Computed values

Formula, Symmetry, System, Functional, Remark, Result
otherwise bare (001) surface of tetragonal β-Mo2N-type W2N with adsorbed PH3, -, "coverage 0.68 per nm², reacted: split into P (on W) and 3 × H (on W), 3 P-H bonds opened", RPBE, "the same calculation in r2SCAN+rVV10 missed its lab check; the surface is metastable, as it has a lower form; other products may be lower", reactive adsorption energy from the gas (negative if exothermic) -2.83 eV
the reaction Ru(C6H6)(chd)* → Ru(C6H6)* + chd* on Al/Ru-terminated RuAl(110), -, "chd: 1,3-cyclohexadiene", RPBE//rev-vdW-DF2, "the path may rise further; only an estimate, as no saddle converged; the reactant is unbound in this method, so this means little", activation barrier from the adsorbed reactant 1.96 eV
polar orthorhombic HfO2, "Pca2_1, no. 29", "In_Hf, net spin 1 μB at charge 0 and 0 μB at charge -1", DD-r2SCAN, the same atoms are lower as another defect; the host itself traps this carrier about as well, transition level above valence band (0/-1) 1.04 eV; transition level below conduction band (0/-1) 5.83 eV
H-terminated Si(100)-(2×1) (initially one H per dimer atom) with 0.8 H atoms per nm² replaced by I, -, "recoil ejection of I from the surface, kick along the outward normal to the I atom, which has 1 I-Si bond to the surface and is outermost, 1.18 nm² cell at 0 K, one trajectory after a recoil of 4.331 eV", r2SCAN molecular dynamics, -, greatest force pulling the I back 1.94 eV/Å; rise of the I at the greatest force 0.91 Å; angle of its flight from the normal (as the I comes clear) 20 degrees; kinetic energy of its lateral motion (as the I comes clear) 0.08 eV; kinetic energy of the slab (as the I comes clear) 0.46 eV; largest displacement in the slab (as the I comes clear) 0.29 Å
α-quartz SiO2, P3221, "Ge on Si's site next to Zr on Si's site, net spin 0 μB at charge 0 and 1 μB at charge -1", HSE06, the same atoms are lower as another defect; the pair isn't bound at some charges; from an extrapolated curve; such values missed their lab check, "relaxation energy (charge -1, from the geometry of charge 0) 2.97 eV"
CuAu-type In0.5Ga0.5As, -, "V_As-S_As complex, In and Ga in alternate (001) planes (the real alloy is mostly random), charge 0, atom: As with 2 Ga at 2.43 to 2.47 Å and 2 In at 2.62 to 2.63 Å, 4.1 Å from the defect", PBEsol ΔSCF on r2SCAN geometries, such values missed their lab check; one k-point can split like atoms by about 0.3 eV, core-level As 3d binding-energy shift (relative to the perfect crystal) -0.28 eV
β-Si3N4, -, "Ti_Si-P_Si complex, charge -2, spin 1/2, about C1 symmetry, nucleus: Si with 4 N at 1.68 to 1.75 Å, 3.1 Å from the atom with the most spin, the lower in isotropic coupling's size of 2 such", PBEsol on HSE06 geometries, -, net spin on the atom (in its Voronoi cell) 0.021 electrons
monoclinic ZrO2, "P2_1/c, no. 14", "La_Zr-F_O complex, charge +1, spin 1/2, on the O site with 3 Zr at a mean 2.09 Å, about C1 symmetry, nucleus: Zr with 7 O at 2.03 to 2.47 Å, 2.06 Å from the atom with the most spin", DD-PBE0 on HSE06 geometries, "a lower, rearranged state exists; the isotropic part is numerically unsure by about 3 MHz; the isotropic part lacks core polarization", isotropic ⁹¹Zr hyperfine coupling a 14.0 MHz
intermetallic Sc2Al, "P6_3/mmc, no. 194", "randomly distributed Sc_Al substitutional defects, 5.9 per 100 lattice sites, or 18% of the Al sites, atoms at rest, averaged over directions", PBEsol + Kubo-Greenwood, -, residual resistivity 166 μΩ cm; residual resistivity per defect concentration 28 μΩ cm per % of sites
near-interfacial Si-site C in the SiO2/4H-SiC(1-100) system, -, "0.3 Å into the amorphous SiO2 from interface 1, at a site bonded to 1 C + 3 O", TASK, one site in one model; involves a charge that breaks a bond of the interface's own; the same calculation in HSE06 missed its lab check, effective correlation energy U (charge 0) 3.94 eV
dissociation of adsorbed W(C6H6) into W* and C6H6* on W(110), -, -, RPBE//rev-vdW-DF2, "an adsorbate's ring lies on the surface, and has nearly left its metal", activation barrier from the adsorbed reactant 0.36 eV
amorphous GaZnO_x (Ga/Zn = 1/1), -, "O atom (neighbours Ga at 1.83 Å (which has 4 O), Zn at 1.93 Å (4 O), Ga at 2.04 Å (5 O)), defect-free, quenched sample 7, 1 eV broadening, energy scale calibrated to ZnO's measured peak", r2SCAN with half a core hole, such values missed their lab check; a learned potential made the glass, onset of the O K-edge absorption (where the cross-section reaches 0.25 Mb) 532.21 eV; centroid of the O K-edge absorption (over 528 to 548 eV) 539.05 eV; peak energy of the O K-edge absorption (1st of 3 peaks) 534.4 eV; peak energy of the O K-edge absorption (2nd of 3 peaks) 535.8 eV; peak energy of the O K-edge absorption (3rd of 3 peaks) 541.0 eV
clean Ge(001)-(2×1) surface, -, "reaction NH3(g) → NH2* + H* (dissociative adsorption; NH2 goes to the Ge atom and H to the Sn atom) at the two atoms of one dimer (bare Ge and bare Sn), 2.56 nm² cell", rev-vdW-DF2//r2SCAN+rVV10, not checked against measurements, adsorption energy before reaction (negative if bound) -1.03 eV; reaction energy (from the separated reactants to the product) -0.26 eV
Ta(110) with 3.3 Br per nm² on its terrace, -, "etch step *TaBr2 + *Br → TaBr3(g) (the Ta is an adatom, and takes Br from the terrace), 1.23 nm² cell", transition-state theory on rev-vdW-DF2//r2SCAN+rVV10, not checked against measurements; other bonds change too; the products lie above the transition state, log10 of the rate constant of crossing the barrier in s⁻¹ (25 °C) -1.3; log10 of the rate constant of crossing the barrier in s⁻¹ (250 °C) 4.6; log10 of the rate constant of crossing the barrier in s⁻¹ (600 °C) 7.7
amorphous HfO2 film on amorphous SiO2, -, "interstitial O (charge -2; 1.1 Å into the amorphous HfO2 from the interface; nearest its centre are O at 0.0 Å, Si at 1.6 Å and Hf at 2.0 Å) in a stack", PBEsol on HSE06 geometries, atoms' shifts narrowly missed their lab check; one small model of the interface, "initial-state O 1s binding-energy shift caused by the defect (one atom 2.6 Å from the defect's centre) -0.95 eV; initial-state O 1s binding-energy shift caused by the defect (one atom 2.7 Å from the defect's centre, the lower in value of 2 sorts there) -1.00 eV; initial-state O 1s binding-energy shift caused by the defect (one atom 2.7 Å from the defect's centre, the higher in value of 2 sorts there) -0.89 eV; initial-state O 1s binding-energy shift caused by the defect (one atom 2.8 Å from the defect's centre) -0.61 eV; initial-state O 1s binding-energy shift caused by the defect (one atom 2.9 Å from the defect's centre) -0.49 eV; initial-state O 1s binding-energy shift caused by the defect (one atom 3.7 Å from the defect's centre) -0.65 eV"
clean CoSi2(111) surface with Si–Co–Si trilayer termination, -, "C atom (in a molecule with no bond to the surface; bonded to 3 H and C; one of 3 alike) of intact adsorbed GaEt3, coverage 0.91 per nm²", r2SCAN on r2SCAN+rVV10 geometries, "at best metastable, as a reacted form is lower", "Bader charge of C (ground state) 0.06 e; Bader charge of C (with the core hole, counting its charge) -1.07 e; adsorbate's gain of Bader electrons with the core hole (which overstates the charge transfer) 0.38"
single H substituting for one O in amorphous In–Si oxide of composition In:Si = 14:1, -, mean over sites, r2SCAN, a learned potential made the glass; not checked against measurements; in r2SCAN it would probably ionise first at some sites, "lowest single-hop barrier (charge +1, from H on metal to a hydroxyl) 1.05 eV; lowest single-hop barrier (charge +1, H moves among the metals) 1.56 eV"
α-Al2O3, R-3c, "F on O's site next to interstitial H, net spin 1 μB at charge +1 and 0 μB at charge 0", r2SCAN + one-dimensional multiphonon theory with HSE06 coupling, "one charge is never the lowest (negative U); one vibration describes it poorly; from an extrapolated curve; such values missed their lab check badly, and real capture can be far faster", direct multiphonon capture cross-section at 300 K (hole capture at charge 0) 1.6e-16 cm²
reaction Cu(hfac)(cod)* → Cu(CF3C(O)CC(CF3)O)(cod)* + H* on Al-terminated θ-CuAl2(001) precovered with 3.8 CH3 per nm², -, "1.83 nm² cell, cod: 1,5-cyclooctadiene, hfac: hexafluoroacetylacetonate", rev-vdW-DF2, the surface itself rearranges; the search may have missed a lower arrangement of the layer, C-H distance in the transition state (breaking bond) 1.77 Å; magnitude of the transition state's imaginary frequency (rigid slab) 1021 cm-1; net Bader charge on the adsorbate in the transition state -3.57 e; zero-point correction to the forward barrier -0.24 eV
WCl5* + H* ⟶ WCl4* + HCl* over the Si-terminated tetragonal-phase WSi2(112) slab precovered with 7.2 H atoms per nm², -, 1.24 nm² cell, rev-vdW-DF2, "this method missed its lab check on clean surfaces' barriers; the layer rearranges into a higher form than its reference, and a lower one may exist; the barrier may be too low, as DFT didn't follow the whole path; DFT didn't follow the whole path", activation barrier from the separately adsorbed reactants 1.39 eV
CH2 adsorbed on the MeCp-precovered Rh(111) surface (1.9 MeCp/nm²), -, 1.57 nm² cell, RPBE//rev-vdW-DF2, the same calculation in rev-vdW-DF2 missed its lab check on clean surfaces, formation energy (against CH4(g) and H2(g)) 1.26 eV
intermetallic ScAl, "Pm-3m, no. 221", -, PBEsol on rescaled r2SCAN geometries, not checked against measurements, bulk ballistic conductance per area at 300 K (along [010]) 0.372 ×10¹⁵ S/m²
gaseous HfCl4(AsH3), -, name: (arsine)tetrachlorohafnium, binary-encounter-Bethe (BEB) theory on G0W0 levels//ωB97X-D3(BJ), not checked against measurements, peak total electron-impact ionization cross section 22.9 Å²; electron energy at the peak of the ionization cross section 66 eV
cuprite Cu2O, -, "Zn_Cu-Na_Cu complex, charge +1, atom: Na with 2 O at 2.11 to 2.12 Å, part of the defect", r2SCAN, -, Bader charge of Na (ground state) 0.84 e
"amorphous multicomponent oxide with In, Ga and Zn cations in a mole ratio of 2:3:1", -, "H atom (neighbours Ga at 1.54 Å (which has 3 O); nearest O at 2.64 and 2.77 Å) at an O vacancy with one H 2.3 Å away (charge 0; as H on metal; the missing O was bonded to 2 Ga and 1 Zn; the metals nearest to the vacant site are Ga at 1.6 Å, Zn at 2.6 Å, Ga at 2.9 Å, Zn at 3.4 Å and Ga at 3.4 Å)", LAK on r2SCAN geometries, a learned potential made the glass; this form is never the stable one in HSE06, net s spin on the atom (in its PAW sphere) 0.010 electrons
amorphous InGaZnO4 of low density (4.75 g/cm³), -, "Zn atom (bonded to 4 O; 3.17 Å from the defect) at an O vacancy holding two H (charge 0; as two H on metals; the missing O was bonded to 1 In and 3 Zn; nearest metals Zn at 1.8 Å, In at 1.9 Å, Zn at 2.0 Å, Zn at 3.2 Å and Zn at 3.2 Å)", r2SCAN, such values missed their lab check; a learned potential made the glass; includes a lasting rearrangement of the glass, quadrupole coupling C_Q of ⁶⁷Zn -7.6 MHz; field-gradient asymmetry η 0.80
amorphous InZnO_x (In/Zn = 1/2), -, "O atom (bonded to 1 In and 3 Zn; 3.18 Å from the defect) (the higher in coupling of 2 such) at an O vacancy holding one H (charge -1; as H on metal; the missing O was bonded to 3 In and 2 Zn; nearest metals In at 1.8 Å, Zn at 2.1 Å, In at 2.3 Å, In at 2.8 Å and Zn at 2.9 Å)", LAK on r2SCAN geometries, "such values missed their lab check; a learned potential made the glass; it may ionize in a larger cell; metals trap two of the electrons, and in HSE06 such forms are almost never as stable as charge +1", quadrupole coupling C_Q of ¹⁷O 2.03 MHz
molybdenum nitride (MoN), "Pnma, no. 62", "B hopping between interstitial positions, at rest B takes a site of N and pushes that atom out", PBEsol on rescaled r2SCAN geometries, not checked against measurements, migration barrier for diffusion within the (100) plane (without zero-point energy) 1.41 eV; migration barrier for diffusion within the (100) plane (with zero-point energy from r2SCAN) 1.40 eV
zinc blende ZnO with Li on 16.7% of the cation sites and In on 16.7% of the cation sites, -, "stress-free, one quasi-random Zn32Li8In8O48 cell", LDA, not checked against measurements, lattice constant a 4.533 Å
dissociation of adsorbed SiCl4 into SiCl3* and Cl* on Si-terminated Mo3Si(110) bearing 3.0 CO per nm², -, 1.35 nm² cell, RPBE//rev-vdW-DF2, DFT didn't follow the whole path; the clean surface's value is doubtful, "energy of the transition state less that on the clean surface, both relative to the gas 0.08 eV"
"2H-WS2:Cl (P63/mmc, 6.25% S-site substitution, [Cl] = 2.3×10²¹ cm⁻³)", -, "bulk layered crystal, periodic array of neutral dopants, at the undoped r2SCAN+rVV10 lattice, site symmetry 3m, no spin-orbit coupling", LAK on r2SCAN+rVV10 geometries, "not checked against measurements; another form is close in energy, and other methods may prefer it; its carriers are neither clearly free nor bound", shift on doping of the fourth-lowest level into which the conduction band edge splits (majority spin) 0.123 eV; spectral weight of the fourth-lowest level into which the conduction band edge splits (majority spin) 10 %
"*RuO4 → *RuO3 + *O on NH*-precovered Ru(10-15), 8.9 NH* nm⁻²", -, 1.35 nm² cell, harmonic transition-state theory on RPBE//rev-vdW-DF2, "the layer rearranges into a higher form than its reference, and a lower one may exist; no saddle, as the path falls straight to the products; may be too fast, as any rise to the separated fragments isn't counted; further bonds break past the saddle", "log10 of the forward rate constant in s⁻¹ (200 °C) 6.9; log10 of the forward rate constant in s⁻¹ (300 °C) 7.8; log10 of the forward rate constant in s⁻¹ (400 °C) 8.5; log10 of the reaction probability per collision from the gas (300 °C, if the layer doesn't block it) 0.0"